First-principles data

Q: What does B2GP-PLYP-D3(BJ)//ωB97X-D3(BJ) give for the dissociative attachment process e + RhH<sub>2</sub>Cl → H + RhHCl⁻ in the gas phase (remark: not checked against measurements; a species has a lower, rearranged form)?
A: The thermodynamic threshold energy at 0 K is 0.53 eV.

Task: estimate the RPBE on r2SCAN geometries result for magnesium in place of an copper atom in amorphous Cu<sub>50</sub>Ta<sub>50</sub> (unweighted average over sites) (remark: not checked against measurements; a learned potential made the glass; only 2 sites gave a value; sites were chosen for an easy hop of the host's atom).
Answer: binding energy to a neighboring Cu vacancy (positive = attractive) 0.29 eV

Q: What does RPBE ΔSCF on r2SCAN+rVV10 geometries give for a Cl atom (bonded to Hf, and to Ni of the surface; one of 2 alike) of intact adsorbed HfCl4 on bare NiSi(010), in the setting Pnma, whose b is the shortest axis (coverage 0.89 per nm²) (remark: not checked against measurements; the thin slab distorts; the surface is metastable, as it has a lower form)?
A: The Cl 2p3/2 binding energy plus the adsorbate-free surface's work function minus the 2p3/2 binding energy of Cl bonded to Hf in gaseous HfCl<sub>4</sub> is -2.51 eV.

Task: estimate the r2SCAN result for a fluorine-for-oxygen substitution in quartz (silicon(IV) oxide) (space group No. 154) (charge state -1) (remark: such values missed their lab check).
Answer: initial-state O 1s BE shift vs. pristine bulk (one atom, 2.2 Å from defect center) -1.56 eV, initial-state O 1s BE shift vs. pristine bulk (one atom, 2.4 Å from defect center) -1.54 eV, initial-state O 1s BE shift vs. pristine bulk (one atom, 2.6 Å from defect center) -1.02 eV, initial-state O 1s BE shift vs. pristine bulk (one atom, 2.9 Å from defect center) -1.86 eV, oxygen 1s initial-state core-level shift (CLS) in binding energy with respect to the pristine crystal, for the one atom with the lower value among 2 inequivalent types 3.1 Å from the center of the defect -1.00 eV and mean O 1s BE shift vs. defect-free bulk in the initial-state approximation (2 atoms 3.1 Å from the defect centre, higher-valued of 2 groups at this distance) -0.81 eV

Q: What does rev-vdW-DF2//r2SCAN+rVV10 give for an inhibitor layer of butylamine (bound by BuNH2 + OH* → C4H10N* + H2O) on amorphous HfO2 with 6.7 OH per nm² (1.19 nm² cell) (remark: r2SCAN+rVV10 missed its lab check on layers' densities and losses; one patch of a glass that a learned potential made; the full layer is unfavourable at 200 °C and 100 Pa)?
A: The mean reaction energy of the molecules added between 3.3 and 4.2 per nm² is 0.41 eV and the mean reaction energy of the molecules added between 4.2 and 5 per nm² is 1.07 eV.

Task: estimate the r2SCAN on r2SCAN+rVV10 geometries result for the reaction Si-Si + H2O → Si-OH + H-Si of one molecule with one Si-Si bond in hydrogenated amorphous Si network (H<sub>12</sub>Si<sub>108</sub>) in which 10% of the atoms are H (cleaving one typical 2.34 Å bond, attacked Si 4-fold and leaving Si 4-fold coordinated by Si, angles to the bond at the leaving atom 106°, 106° and 109°) (remark: not checked against measurements; a learned potential made the glass; some cells of the glass have a lower form).
Answer: initial-state energy (molecule next to the bond) referenced to the free gas and the bare glass 1.28 eV

Task: estimate the HSE06 result for TaOsTe<sub>4</sub> (tantalum osmium telluride) (space group No. 31) (structure optimized with r2SCAN, axes chosen so that c > b > a) (remark: without dispersion, so weakly bound layers or chains may lie too far apart).
Answer: average carrier speed at the Fermi level 3.70 ×10⁵ m/s

Task: estimate the ωB97M-V//ωB97X-D3(BJ) result for the gas-phase abstraction Ir(EtCp)(chd) + H → Ir(cyclo[CH2CHCHCHCHCH])(EtCp) + H2 (chd: 1,3-cyclohexadiene).
Answer: κ<sub>Eckart</sub> (highest TS, 100 °C) 2.7, κ<sub>Eckart</sub> (highest TS, 200 °C) 1.9, κ<sub>Eckart</sub> (highest TS, 300 °C) 1.5 and κ<sub>Eckart</sub> (highest TS, 400 °C) 1.4

Q: What does r2SCAN give for an O atom (bonded to 1 In and 3 Zn at 1.98 to 2.16 Å) in amorphous In-Zn oxide (In:Zn = 1:1) (defect-free, quenched sample 2) (remark: such values missed their lab check; a learned potential made the glass)?
A: The ¹⁷O quadrupole coupling constant (C_Q) is 0.88 MHz and the asymmetry parameter η of the electric field gradient tensor is 0.35.

Q: What does optB88-vdW//r2SCAN+rVV10 give for (cyclopentadienyl)trimethoxohafnium adsorbed on a full inhibitor layer of (dimethylamino)trimethylsilane (bound by SiMe3(NMe2) → SiC5H14N* + ½ H2; 1.9 per nm²), less one molecule per cell, on clean Ru(0001) (1.57 nm² supercell) (remark: not checked against measurements)?
A: The non-dissociative adsorption energy (negative if bound) is -2.07 eV.

Task: estimate the scalar-relativistic Hartree-Fock result for the isolated neutral V–Y diatomic system (lowest-energy state found, with respect to the isolated atoms) (remark: not checked against measurements).
Answer: E<sub>int</sub> at R = 1.2 Å 52.88 eV, E<sub>int</sub> at R = 1.3 Å 35.50 eV, E<sub>int</sub> at R = 1.4 Å 24.03 eV, E<sub>int</sub> at R = 1.5 Å 16.55 eV, E<sub>int</sub> at R = 1.6 Å 11.61 eV and E<sub>int</sub> at R = 1.8 Å 5.961 eV

Task: estimate the HSE06-D3(BJ)//r2SCAN+rVV10 with a ωB97M-V cluster correction result for the etch step (*Ge)2SiF2 → the surface without it + SiF2(g) (SiF2 leaving; once the site has reacted with 1 F2; Ge in place of three of the site's Si neighbours) on mono-F-terminated Si(100)-(2×1) (one F bonded to each dimer atom) (1.18 nm² surface cell) (remark: not checked against measurements).
Answer: surface reaction energy before product desorption 2.41 eV

Q: What does r2SCAN give for an O atom (bonded to 1 In and 2 Ga; 2.62 Å from the defect) at an O vacancy holding one H (charge -1; as H on metal; the missing O was bonded to 2 In and 1 Ga; nearest metals In at 1.4 Å, In at 1.8 Å, Ga at 2.3 Å, Zn at 3.4 Å and Zn at 3.4 Å) in amorphous mixed oxide of indium, gallium and zinc in the atomic proportions 1:3:2 (remark: such values missed their lab check; a learned potential made the glass; metals trap two of the electrons, and in HSE06 such forms are almost never as stable as charge +1)?
A: The ¹⁷O quadrupole coupling constant (C_Q) is -6.18 MHz and the asymmetry parameter η of the electric field gradient tensor is 0.84.

Q: What does RPBE ΔSCF on r2SCAN+rVV10 geometries give for a surface Ru atom (bonded to 6 Al and 4 Ru, and to Cl and In of the adsorbate; 0.1 Å above the adsorbate-free surface's top heavy atom) beside reacted InCl3 (split into ClIn (on Ru) and 2 × Cl (on Al and Ru)) on bare RuAl(110) (coverage 1.00 per nm²) (remark: its lab check passed, but had no case like this; its calibration, in a metal, may not carry over; other products may be lower)?
A: The Ru 3d5/2 binding energy (referenced to the Fermi level, calibrated to one measured line) is 278.83 eV.

Task: estimate the DD-PBE0 on HSE06 geometries result for an antimony-for-aluminum substitution in alpha-aluminum(III) oxide (space group No. 167) (charge -3, spin 1/2, about C1 symmetry, nucleus: Al with 6 O at 1.86 to 2.06 Å, 2.75 Å from the atom with the most spin) (remark: this charge is never the stable one).
Answer: quadrupole coupling constant C<sub>Q</sub>(²⁷Al) 4.31 MHz and net spin within the atom's Voronoi cell 0.092 electrons

Task: estimate the ωB97M-V//ωB97X-D3(BJ) result for gaseous AlMe(OH2) (name: aqua(methyl)aluminium).
Answer: Al 3s character of the orbital vacated on vertical ionization 43 %, Al 3p character of the orbital vacated on vertical ionization 26 %, C 2p character of the orbital vacated on vertical ionization 18 %, H 1s character of the orbital vacated on vertical ionization 4 %, weight of the vertical-ionisation hole orbital outside the span of the occupied free-atom shells 5 % and rms radius of the orbital vacated by ionization without geometry relaxation 1.9 angstrom

Task: estimate the r2SCAN+rVV10 result for acetone adsorbed on TiN(111), with a full layer of O in the places of the next N (coverage 1.08 × 10¹⁴ cm⁻², molecular state) (remark: an idealized termination; a bond of the surface opens).
Answer: shortest O_ads–Ti_surf bond distance 1.96 angstrom, largest-magnitude change in C-O bond length on adsorption (signed) 0.048 angstrom and largest adsorption-induced change in C-C bond length -0.032 angstrom

Task: estimate the HSE06+rVV10 on r2SCAN+rVV10 geometries result for lone iridium atom on a free-standing one-layer 1T-PtSe<sub>2</sub> membrane with one missing Se atom in the top face (remark: the same calculation in r2SCAN+rVV10 missed its lab check).
Answer: binding strength at the deepest site, measured from the isolated atom (positive if bound) 5.59 eV and ΔE at the most stable site, relative to an adatom on the defect-free sheet -2.20 eV

Task: estimate the CCSD(T)//PBE0-D3(BJ) result for the gas-phase reaction Sc(iPr)3 → Sc(iPr)2 + iPr (remark: not checked against measurements).
Answer: enthalpy of bond dissociation at 298 K 281.7 kJ mol⁻¹

Q: What does HSE06 give for a silver-for-tungsten substitution in 2H-tungsten(IV) sulfide (remark: a less sure level; less sure for a partly filled d or f shell)?
A: The charge-state transition level (0/1-) referenced to the VBM is 0.45 eV and the charge-state transition level (0/1-) under the CBM is 1.14 eV.

Q: What does RPA@PBEsol//r2SCAN+rVV10 give for H<sub>2</sub>S on hydroxylated monoclinic ZrO<sub>2</sub>(-111) with 4.5 bridging OH per nm² (coverage 0.75 × 10¹⁴ cm⁻², molecular state) (remark: not checked against measurements; at best metastable, as a reacted form is lower in r2SCAN+rVV10)?
A: The energy of adsorption, negative when adsorption is favorable is -0.59 eV.

Task: estimate the PBE0-D3(BJ)//ωB97X-D3(BJ) result for the gas-phase dissociative electron attachment e⁻ + Si(vinyl)4 → Si(vinyl)3 + C2H3⁻ (remark: not checked against measurements).
Answer: thermodynamic threshold energy at 0 K 3.35 eV

Task: estimate the RPBE result for Al on the Cu site at the (112)[1-10] symmetric tilt grain boundary in θ-CuAl<sub>2</sub> (antisite atoms at a planar density of 1 per 0.83 nm²) (remark: not checked against measurements; the fracture surfaces are metastable).
Answer: Rice-Wang change in work of separation per antisite atom, with the antisite atom at its most stable site on either fracture surface (negative = embrittling) -0.35 eV

Q: What does r2SCAN+rVV10 give for a single Ru adatom on Mo(110) with Mn in a quarter of its top layer (remark: not checked against measurements; the added element's arrangement is assumed)?
A: The E<sub>a</sub> for hopping along the fast-diffusion direction is 0.868 eV.